Calculated properties

The neutral Nb self-interstitial (Nbᵢ) in rhombohedral Li₇NbO₆ in R3, no. 146 (28-atom cell, from the pure elements) was studied in PET-OMat-S+D3(BJ) (machine-learned potential), where its energy of formation equals 2.77 eV. The neutral Ir vacancy (V_Ir) (site 2 of 4) in monoclinic Y₃ZrIr₈ in Cm, no. 8 (36-atom cell, from the pure elements) was studied in HSE06 (remark: doubtful: it includes the strain energy of another functional's geometry), where its energy of formation equals 2.46 eV. A neutral W-on-Nb antisite defect (W_Nb) (site 1 of 5) in tetragonal Nb₁₄WZn in P4/mmm, no. 123 (32-atom cell, from the pure elements) was studied in MACE-MPA-0 (machine-learned potential), where its energy of formation equals -0.15 eV. A neutral Hf-on-Zr antisite defect (Hf_Zr) (site 3 of 3) in monoclinic HfZr₆N₇ in C2/m, no. 12 (28-atom cell, from the pure elements) was studied in HSE06 (remark: doubtful: it includes the strain energy of another functional's geometry), where its energy of formation equals 0.18 eV. Within SCAN+rVV10, a neutral Cd vacancy in NaCdSb in P4/nmm (24-atom cell, from the pure elements) (remark: doubtful) is found to have an energy of formation of 0.81 eV. Within vdW-DF2, a neutral Ca-on-Sb antisite defect (Ca_Sb) (site 2 of 4) in triclinic CaSb₂S₄ in P1, no. 1 (28-atom cell, from the pure elements) (remark: doubtful) is found to have an energy of formation of -3.51 eV. Within PET-OMat-S (machine-learned potential), the neutral Mg vacancy (V_Mg) (next to 1 Se and 3 Te) in rhombohedral ordered Mg₀.₄Zn₀.₆Se₀.₈Te₀.₂ in R3m, no. 160 (40-atom cell, from the pure elements) is found to have an energy of formation of 2.69 eV. Within PBEsol+D3(BJ), the neutral Ba vacancy (V_Ba) (next to 6 S) in trigonal Ba₃OS₂ in P3̄m1, no. 164 (24-atom cell, from the pure elements) (remark: doubtful: it includes the strain energy of another functional's geometry) is found to have an energy of formation of 7.85 eV. Within r²SCAN, the neutral O interstitial (Oᵢ) in monoclinic MnSb₄Se₇ in C2/m, no. 12 (36-atom cell, from the pure elements) (remark: not the ground state; doubtful) is found to have an energy of formation of -0.98 eV. Within r²SCAN, a neutral Fe vacancy (site 4 of 4) in Fe5Ni3B4 in Amm2 (36-atom cell, from the pure elements) is found to have an energy of formation of 1.70 eV. Within MACE-MPA-0 (machine-learned potential), a neutral La vacancy in La2Ir4CuAs3 in P-4m2 (30-atom cell, from the pure elements) is found to have an energy of formation of 4.45 eV. The neutral Ag vacancy (V_Ag) in trigonal AgZnIn in P3m1, no. 156 (27-atom cell, from the pure elements) was studied in r²SCAN, where its energy of formation equals 0.47 eV. A neutral Al-on-Cr antisite defect (Al_Cr) (site 1 of 4) in trigonal Zr₃Cr₈Al in P3m1, no. 156 (36-atom cell, from the pure elements) was studied in LDA (remark: doubtful: it includes the strain energy of another functional's geometry), where its energy of formation equals -0.69 eV. A neutral Ru-on-Cu antisite (4-fold site) in RuCu2O5 in C2/m (32-atom cell, from the pure elements) was studied in HSE06 (remark: doubtful: it includes the strain energy of another functional's geometry), where its energy of formation equals -0.90 eV. Within vdW-DF, the neutral O interstitial (Oᵢ) in monoclinic HfTi₂SnS₈ in P2/m, no. 10 (24-atom cell, from the pure elements) (remark: doubtful: it includes the strain energy of another functional's geometry) is found to have an energy of formation of -0.77 eV. Within r2SCAN-L, the neutral Ga self-interstitial (Gaᵢ) in rhombohedral ordered In₀.₂Ga₀.₈P₀.₂Sb₀.₈ in R3m, no. 160 (30-atom cell, from the pure elements) (remark: doubtful: it includes the strain energy of another functional's geometry) is found to have an energy of formation of 1.78 eV.